## orthorhombic AuAg₁₂In₃ in Pmmm
LDA results
DOS within ~0.4 eV of EF: 0.299 states/eV per atom

## monoclinic HfO₂, (010)-oriented surface, 7.7 Å slab
revPBE results
conduction band minimum below the vacuum level: 1.69 eV
experiment: HfO2 (phase not stated): electron affinity = 2.5 eV